Compound	System	Functional	Remark	Result
Al-terminated Al$_3$Ti(110) with subsurface interstitial H	H coverage of 1.4 atoms/nm², most favorable site 2.15 to 4.3 Å beneath the surface	rev-vdW-DF2	this method missed its lab check on pure metals	absorption energy of H relative to ½ H$_2$(g) (negative = exothermic) 0.08 eV; E − E(H on surface) 0.23 eV
atomic hydrogen occupying a subsurface interstice of cobalt/silicon-terminated CoSi(100)	H in its lowest-energy position at depths up to 2.15 Å, 1.3 atoms nm⁻²	r2SCAN+rVV10 on rescaled rev-vdW-DF2 geometries	the same calculation in rev-vdW-DF2 missed its lab check on pure metals; the slab may have a lower magnetic state; the clean slab may be magnetic	absorption energy of H relative to ½ H$_2$(g) (negative = exothermic) 0.64 eV
subsurface interstitial Cl under the Si-terminated CoSi2(111) surface	2.0 Cl atoms/nm², most stable site up to 2.58 Å deep	BEEF-vdW on rescaled rev-vdW-DF2 geometries	the same calculation in rev-vdW-DF2 missed its lab check on pure metals; the thin clean slab is slightly more stable with its upper planes slid; metastable, as a structure with a displaced host atom lies over 1 eV lower	ΔE$_{abs}$(Cl) vs. HCl(g) − ½ H$_2$(g) (< 0 exothermic) 5.48 eV; E − E(Cl on surface) 6.41 eV
O absorbed interstitially just under the (0001) surface of Ru	O coverage of 1.7 atoms/nm², most favorable site 2.15 to 4.3 Å beneath the surface	rev-vdW-DF2	this method missed its lab check on pure metals	energy of absorption of oxygen with respect to gaseous H$_2$O minus H$_2$ (negative when exothermic) 3.58 eV; E − E(O on surface) 4.23 eV
Si-terminated NiSi$_2$(111) with subsurface interstitial C	C coverage of 2.0 atoms/nm², most favorable site 2.58 to 5.16 Å beneath the surface	rev-vdW-DF2	this method missed its lab check on pure metals; a whole plane shifted sideways, so it may depend on the slab's size	E$_{abs}$(C) relative to gas-phase CH$_4$ minus 2 H$_2$ (negative = energetically favorable) 4.22 eV; E − E(C on surface) 0.90 eV
S absorbed interstitially just under the (111) surface of Rh	S coverage of 1.8 atoms/nm², most favorable site 2.15 to 4.3 Å beneath the surface	rev-vdW-DF2	this method missed its lab check on pure metals	energy of absorption of sulfur with respect to gaseous H$_2$S minus H$_2$ (negative when exothermic) 2.05 eV; E − E(S on surface) 4.48 eV
atomic boron occupying a subsurface interstice of nickel/silicon-terminated NiSi(111)	axes b < a < c, 1.3 B atoms/nm², most stable site 2.15 to 4.3 Å deep	r2SCAN+rVV10 on rescaled rev-vdW-DF2 geometries	the same calculation in rev-vdW-DF2 missed its lab check on pure metals	reaction energy ΔE for BH$_3$(g) → absorbed B + 3/2 H$_2$(g) (ΔE < 0 exothermic) 0.71 eV; E − E(B on surface) 1.81 eV
Al-terminated Al$_3$Ta(110) with subsurface interstitial Cl	Cl coverage of 1.4 atoms/nm², most favorable site 2.15 to 5 Å beneath the surface	r2SCAN+rVV10 on rescaled rev-vdW-DF2 geometries	the same calculation in rev-vdW-DF2 missed its lab check on pure metals; metastable, as a structure with a displaced host atom lies over 1 eV lower	ΔE$_{abs}$(Cl) vs. HCl(g) − ½ H$_2$(g) (< 0 exothermic) 5.85 eV; E − E(Cl on surface) 7.47 eV